Computed values

compound & symmetry & functional & result \\
\hline
RbNaCa2I6 & C2/m, no. 12 & r2SCAN+rVV10, for its lowest face & surface energy 0.07 J/m²; ionisation energy of the face 7.18 eV \\
Ti$_8$Re$_2$Os$_7$Si$_2$ & No. 139 & r2SCAN, for its lowest face & surface energy 2.73 J/m²; work function 4.60 eV \\
Ti2BiO & Cmmm & r2SCAN, for its lowest face & surface energy 0.20 J/m²; work function 4.68 eV \\
RbMgF3 & Cmcm & r2SCAN+rVV10, for its lowest face & surface energy 0.24 J/m²; ionisation energy of the face 6.28 eV \\
In$_2$V$_3$Cl$_8$ & No. 194 & r2SCAN+rVV10, for its lowest face & surface energy 0.09 J/m² \\
Rb$_3$Pd$_9$Ge$_4$Si$_2$ & No. 74 & r2SCAN, for its lowest face & surface energy 0.77 J/m²; work function 2.51 eV \\
VW8In & I4/mmm & r2SCAN, for its lowest face & surface energy 0.53 J/m²; work function 3.59 eV \\
TaW$_{10}$Mo$_3$As & No. 129 & r2SCAN, for its lowest face & surface energy 0.24 J/m²; work function 4.33 eV \\